CHOH* → HCO* + H* on Ni/Si-terminated NiSi(111)
functional: r2SCAN+rVV10//rev-vdW-DF2
remark: not checked against measurements
ΔEr (each adsorbed species calculated separately): -1.28 eV

CsCl-type LuRh, structure optimized with r2SCAN
functional: LAK + Boltzmann transport with a constant relaxation time
remark: the same calculation in r2SCAN missed its lab check on Hall coefficients for a constant mean free path; the mean Hall coefficient's sign depends on the scattering that is assumed
normal Hall coefficient at 295 K (low field, negative for n-type conduction): 3.29 ×10⁻¹⁰ m³/C

Si(111), with one Cl on each top Si atom, after replacing 0.9 Cl per nm² by F, reaction Cl(surface) + HF(g) → F(surface) + HCl(g), 1.15 nm² cell
functional: RPBE//r2SCAN+rVV10
remark: r2SCAN+rVV10 missed its lab check on metals
mean energy of reaction for building up this coverage from zero: -0.34 eV

β-silicon nitride, vacancy on the N sublattice, site: N 2c (3-fold axis), charge state: +1, 1E20 defects/cc, w/o free-carrier scattering, directional avg.
functional: PBEsol (partly with r2SCAN force constants) + T-matrix and Boltzmann transport
remark: the same calculation in r2SCAN missed its lab check on dopants that give free carriers; the defect's scattering is probably a little low; this method makes the pure crystal's conductivity far too high; a defect's relative effect may be much too large; a lower structure may have been missed; this charge state may not be the stable one
relative decrease in lattice thermal conductivity κL at room temperature: 46 %

InGaZnO₄ (amorphous, low density, 5.24 g/cm³), Ga atom (bonded to 4 O; 2.89 Å from the defect) at an O vacancy holding one H (charge +1; as H on metal; the missing O was bonded to 1 In, 1 Ga and 1 Zn; nearest metals Zn at 1.9 Å, In at 2.2 Å, Zn at 2.7 Å, Ga at 2.9 Å and In at 3.2 Å)
functional: LAK on r2SCAN geometries
remark: such values missed their lab check; a learned potential made the glass
⁷¹Ga quadrupole coupling constant (C_Q): 26.7 MHz

adsorbate-free Ru(0001) against model SiOCH (methylated a-SiO₂, 2.8 Si-bound CH₃ and 1.4 OH per square nanometre), initial uptake of (1-ethyl-1,4-cyclohexadiene)(ethylbenzene)ruthenium after the inhibitor butanal (100 Pa; a layer with a one-molecule gap in each cell wherever it stays), p_precursor = 10 Pa
functional: transition-state theory on r2SCAN+rVV10 (no better than guessing on published processes)
remark: this method missed its lab check on sticking probabilities; first steps on ideal surfaces, not a film's selectivity; one patch of a glass that a learned potential made; the limits are for a further step that takes 1 s or no time; the slab may have a lower form; this approach missed its lab check on selectivity; uptake on Ru(0001) is rough; uptake on SiOCH may be too low
lower bound on log10 of the ratio of uptake rates, Ru(0001) to SiOCH, at 150 °C: -0.1
lower bound on log10 of the ratio of uptake rates, Ru(0001) to SiOCH, at 250 °C: 0.3
lower bound on log10 of the ratio of uptake rates, Ru(0001) to SiOCH, at 350 °C: 0.6
upper limit of the common logarithm of the uptake rate on Ru(0001) divided by that on SiOCH, 150 °C: 1.9
upper limit of the common logarithm of the uptake rate on Ru(0001) divided by that on SiOCH, 250 °C: 4.5
upper limit of the common logarithm of the uptake rate on Ru(0001) divided by that on SiOCH, 350 °C: 5.4

N_O in a-Ga₂O₃, at the oxygen site whose three bonds to gallium measured 1.82, 1.87 and 2.16 Å before defect formation
functional: r²SCAN
remark: a learned potential made the glass; not checked against measurements, and a related check on crystals missed; one site in one model
(+1/-1) thermodynamic transition level above the valence band edge: 0.81 eV

the gas-phase dissociation Mo(NtBu)2F2⁻ → Mo(NtBu)F2 + NtBu⁻
functional: ωB97M-V//ωB97X-D3(BJ)
remark: not checked against measurements; the double hybrid and the other functionals disagree
0 K dissociation energy: 5.36 eV

scandium trialuminide (Pm-3m, No. 221), random distribution of interstitial hydrogen, defect-to-lattice-site ratio 12.0:100, initialized at the site selected by a machine-learned force field, phonons excluded, orientational average
functional: PBEsol + Kubo-Greenwood
remark: not checked against measurements; the interstitials may not be on their most stable site; another site could change it twofold or more
residual (zero-temperature) resistivity: 36.4 μΩ·cm
concentration-normalised residual resistivity of the defects: 3.0 μΩ cm per % of sites

amorphous TiO₂ with 4.1 OH per 100 Å² of surface, reaction [C5H5N]H* + Hf(NMe2)4 → [C5H5N]Hf(NMe2)3* + HNMe2 (Hf(NMe2)4 = tetrakis(dimethylamido)hafnium) at a full inhibitor layer of pyridine (bound by pyridine + H* → C5H6N*; 1.4 per nm²), 1.46 nm² supercell, gas pressure 10 Pa
functional: transition-state theory on r2SCAN+rVV10
remark: not checked against measurements; a lower path may exist; from a constrained structure, not a true saddle; one patch of a glass that a learned potential made; the reference layer relaxed to a lower form; the top may be a constrained point on the way into the layer; with estimated vibrations
log10(A / s⁻¹) for the reaction from the adsorbed state at 250 °C: 15.9
decadic logarithm of the rate coefficient in s⁻¹ for reaction out of the adsorbed state at 250 °C: 3.2

a-Ga-Zn-O (cation ratio Ga:Zn = 1:2), O atom (bonded to 4 Zn; 3.15 Å from the defect) at an O vacancy holding two H (charge +2; as one H on metal and a hydroxyl; the missing O was bonded to 2 Ga and 1 Zn; nearest metals Ga at 1.8 Å, Ga at 1.9 Å, Zn at 2.3 Å, Zn at 2.7 Å and Zn at 3.6 Å)
functional: r²SCAN
remark: not checked against measurements; a learned potential made the glass; without the cell's charged background, about 0.2 eV higher per unit of positive charge; with the core hole its sign may differ
initial-state chemical shift of the O 1s binding energy from its mean in the defect-free film: -0.34 eV
initial-state O 1s core-level binding energy shift relative to the same atom in the defect-free structure: 0.14 eV

SiF₅(OH)²⁻ ion in water solution, octahedral, S = 0
functional: ωB97M-V/SMD//B3LYP-D4 with 12 explicit outer waters
net intrinsic atomic orbital charge of the outer-sphere water molecules: -0.40 e

bulk ZrO₂ (orthorhombic, Pca2_1, No. 29), at zero stress
functional: PBEsol on r2SCAN+rVV10 geometries
remark: not checked against measurements
optical permittivity normal to (111): 5.53

gaseous CoCp(OH2)⁺, quartet, cation of: aqua(cyclopentadienyl)cobalt
functional: ωB97X-D3(BJ)
shortest centre–ligand Co–C bond distance: 2.110 Å
longest Co–C distance from the central atom to a ligand: 2.227 Å
R_Co–O: 1.993 Å
Cp–Co–O bond angle: 148 deg

the reaction cyclo[C(CHC)CCCHCHCH]* + O* → cyclo[C(CC)CCCHCHCH]* + OH* on Mo(321)
functional: harmonic transition-state theory on rev-vdW-DF2
remark: this method missed its lab check on barriers
log10(kf/s⁻¹) at 200 °C, per site at unit coverages: -5.0
log10(kf/s⁻¹) at 300 °C, per site at unit coverages: -1.8
log10(kf/s⁻¹) at 400 °C, per site at unit coverages: 0.5
log₁₀(k_−1/s⁻¹), reverse step, per site with θ = 1 for each reacting adsorbate, T = 300 °C: 3.1

amorphous InGaZnO_x (In/Ga/Zn molar ratio 3/2/1), O atom (neighbours Ga at 1.85 Å (which has 4 O), Ga at 1.90 Å (3 O), Zn at 1.91 Å (3 O); 2.63 Å from the defect) at an O vacancy holding one H (charge 0; as H on metal; the missing O was bonded to 1 Ga and 3 Zn; nearest metals Zn at 1.7 Å, Ga at 1.8 Å, Zn at 2.0 Å, In at 3.2 Å and Ga at 3.5 Å)
functional: HSE06 on r2SCAN geometries
remark: not checked against measurements; a learned potential made the glass; this form is never the stable one in HSE06
¹⁷O a_iso: -40.3 MHz
¹⁷O HFC tensor principal value of least magnitude: -28.7 MHz
¹⁷O hyperfine principal value (intermediate in magnitude): -28.9 MHz
principal ¹⁷O hyperfine coupling constant of largest magnitude: -63.2 MHz

Hf(OMe)4 adsorbed on bare Cu(111), molecularly adsorbed at 1.14 per nm²
functional: rev-vdW-DF2
remark: the same calculation in r2SCAN+rVV10 missed its lab check; counts from the monomer, though the vapour can be largely dimers
E_slab+ads − E_slab − E_ads,free: -0.96 eV

gaseous BCl2(OSiMe3)⁻, doublet, anion of: dichloro(trimethylsiloxy)borane
functional: ωB97X-D3(BJ)
remark: the ion is at best metastable
shortest centre–ligand B–Cl bond distance: 1.898 Å
longest B–Cl distance from the central atom to a ligand: 1.913 Å
R_B–O: 1.408 Å
angle between two B–Cl bonds: 109 deg
θ_Cl-B-O: 112 deg

amorphous SiO2 with 4.1 OH per nm², reaction Mo(PhEt)2 → Mo(PhEt)* + PhEt (Mo(PhEt)2 = bis(ethylbenzene)molybdenum), 1.45 nm² cell
functional: r2SCAN+rVV10
remark: not checked against measurements; one patch of a glass that a learned potential made; the slab has a lower form
reaction energy between isolated reactants and isolated products: 1.58 eV

amorphous In-Ga-Zn oxide (In:Ga:Zn = 2:1:2), In atom (bonded to 5 O at 2.03 to 2.23 Å), defect-free, quenched sample 4
functional: LAK on r2SCAN geometries
remark: such values missed their lab check, which had only other elements; a learned potential made the glass
nuclear quadrupole interaction constant C_Q(¹¹⁵In): -159 MHz

amorphous InGaZnO_x (In/Ga/Zn molar ratio 2/1/3), O atom (bonded to 1 In, 1 Ga and 1 Zn; 2.93 Å from the defect) at an O vacancy holding one H (charge +1; as H on metal; the missing O was bonded to 2 In, 1 Ga and 1 Zn; nearest metals In at 2.1 Å, In at 2.3 Å, Ga at 2.3 Å, Zn at 3.0 Å and Zn at 3.4 Å)
functional: r²SCAN
remark: not checked against measurements; a learned potential made the glass; without the cell's charged background, about 0.2 eV higher per unit of positive charge; with the core hole its sign may differ
initial-state chemical shift of the O 1s binding energy from its mean in the defect-free film: 0.19 eV
initial-state O 1s core-level binding energy shift relative to the same atom in the defect-free structure: 0.04 eV

aqueous conversion of [Sr(H3SiO4)(H2O)6]⁺ (distorted dodecahedral, singlet, ligand bound by 1 O and 1 OH, protonated at O ×2 and coordinated O) to [Sr(H3SiO4)(H2O)6]⁺ (pentagonal bipyramidal, singlet, ligand bound by 1 O, protonated at O ×3), ligand, in any protonation state: silicate
functional: r2SCAN-D4/SMD//B3LYP-D4 with no outer waters
remark: not checked against measurements
standard Gibbs energy change at 25 °C: 7.1 kJ/mol

Ti at the coincidence-site interface joining Ru(0001) to TiN(001), lowest-energy site, one solute atom per 1.01 nm², 16:11 surface unit cell match, twist angle 4.3°, TiN strain 3.1% and -0.2%
functional: r²SCAN
remark: an idealized interface, with no sites tried inside the TiN
d_min(Ti-N) at the Ti solute: 2.12 Å
d_min(Ti-Ru) at the Ti solute: 2.63 Å
r_min(Ti–Ti) measured from the solute: 2.89 Å
Bader charge of the titanium solute: 1.49 e
Hirshfeld magnetic moment on the Ti solute atom: 0.00 μ_B
atomic volume of the Ti solute (Voronoi): 14.1 Å^3

4H-SiC(0001) with one Si–H bond at every outermost Si atom, band of the bend of SiH bonded to three C (10 modes per cell) at the reacting site before the step Si-H* + HfCl4 → Si-HfCl3* + HCl, supercell cross-section 1.0 nm²
functional: r2SCAN+rVV10
remark: not checked against measurements
IR band intensity per simulation cell (electric field along the surface normal): 0.0 km/mol

wurtzite-type GaN with boron substituted on 16.7% of the cation sites, fully relaxed, single Ga₄₀B₈N₄₈ SQS
functional: r2SCAN+rVV10
remark: not checked against measurements
static dielectric constant in the c-plane, strain-clamped: 9.95
κ33 (static, fixed strain): 11.84

bare TiN (100) substrate, F atom (bonded to W, and to Ti of the surface; one of 4 alike) of intact adsorbed WF6, adsorption density 0.86 nm⁻²
functional: RPBE ΔSCF on r2SCAN+rVV10 geometries
remark: not checked against measurements
F 1s CLS vs. W-bonded F in gas-phase WF₆ (WF of the adsorbate-free surface added): -5.79 eV

hydroxylated monoclinic HfO2(-111), with 2.3 terminal OH and 2.3 bridging OH per nm², O atom (in C2H7HfO3; bonded to C and Hf, and to Hf of the surface; one of 2 alike) of the adsorbed product of the step O-Hf(OMe)3* + H2O → O-Hf(OH)(OMe)2* + MeOH (earlier: Hf(OMe)4 monomer binds at O-H and loses OMe as MeOH), coverage 0.76 per nm²
functional: r2SCAN ΔSCF on r2SCAN+rVV10 geometries
remark: its lab check passed, but had no case like this; the product may have lower forms
EB(O 1s) (adsorbate-free surface E_vac = 0, calibrated to one experimental line): 536.94 eV
O 1s binding energy shift relative to the substrate peak: 1.73 eV
initial-state contribution to the O 1s core-level shift relative to the substrate peak: 0.91 eV
final-state (screening) contribution to the O 1s binding energy shift from the substrate line: 0.82 eV

neutral Na atom interacting with a neutral Re atom in vacuum, lowest electronic state found, relative to the separated-atom limit
functional: scalar-relativistic CCSD(T)
remark: not checked against measurements
pair interaction energy at an interatomic distance of 0.3 Å: 5008.7 eV
pair interaction energy at an interatomic distance of 0.35 Å: 3334.4 eV
pair interaction energy at an interatomic distance of 0.4 Å: 2314.5 eV
pair interaction energy at an interatomic distance of 0.45 Å: 1654.9 eV
pair interaction energy at an interatomic distance of 0.5 Å: 1202.8 eV
pair interaction energy at an interatomic distance of 0.6 Å: 653.4 eV

gaseous TaCl4(NMe2), name: tetrachloro(dimethylamido)tantalum
functional: ωB97X-D3(BJ)
stockholder (Hirshfeld) charge on Ta: 0.63 e
algebraically smallest Hirshfeld charge of an individual chlorine atom: -0.20 e
highest Hirshfeld charge on any Cl atom: -0.16 e
net charge on the dimethylamino ligand from Hirshfeld population analysis: 0.09 e

LiNi₂Sn (Fm-3m, No. 225), structure optimized with r2SCAN
functional: GGA-PBEsol
remark: the lattice has imaginary phonons at 295 K in one or more functionals
product of bulk resistivity and electron mean free path, ρ₀λ, for constant mean free path: 7.29 ×10⁻¹⁶ Ω m²

5-layer stack of BN in Ab Bc Ab Bc Ca stacking, stacking sequence read from the bottom up, capital letters denote anions
functional: optB86b-vdW
remark: not checked against measurements
lattice constant set equal to that of the freestanding monolayer: 2.510 Å
interlayer binding energy per interface: 25.54 meV/Å^2
ΔV (top vacuum − bottom vacuum): 285.0 mV
out-of-plane polarization P_2D (positive upward): 2.523 pC/m

first transition state in the aqueous cleavage of the Si-C bond of Si(OH)3-C(SiH3)3 (a cluster model of SiC or SiCO) by F⁻, 3 further explicit waters, etchant at 1 mol/L, associative path; at this point: Si-F forms
functional: ωB97M-V/SMD//B3LYP-D4
Si–C(leaving group) Wiberg bond index: 0.67
partial charge on the central Si from IAO population analysis: 1.79 e
IAO atomic charge on the departing C atom: -1.44 e
Si-F WBO (bond being formed): 0.25